According to r²SCAN, Ru (Fm-3m) ((100) equi-biaxial tensile straining with free Poisson relaxation perpendicular to the plane) (remark: run without spin, though a magnetic state lies lower at the highest stress; past the first instability in r2SCAN) has an interatomic distance of the Ru-Ru neighbours stretched most by the load at 6% biaxial strain of 2.837 Å, an interatomic distance of the Ru-Ru neighbours stretched most by the load at 8% biaxial strain of 2.890 Å, an interatomic distance of the Ru-Ru neighbours stretched most by the load at 10% biaxial strain of 2.944 Å, an interatomic distance of the Ru-Ru neighbours stretched most by the load at 11.3% biaxial strain of 2.978 Å, an interatomic distance of the Ru-Ru neighbours stretched most by the load at 12% biaxial strain of 2.997 Å and an interatomic distance of the Ru-Ru neighbours stretched most by the load at 12.5% biaxial strain of 3.011 Å.